First-principles data

We ran DFT-r2SCAN on N_O in a-InGaZnO4 (at an O site originally bonded to Ga at 1.84 Å, Zn at 1.96 Å, In at 2.19 Å) (remark: a learned potential made the glass; not checked against measurements, and a related check on crystals missed; the RPA puts such levels lower in energy; one site in one model; includes a lasting rearrangement of the glass) and found that its transition level below conduction band (+1/-1) is 0.59 eV.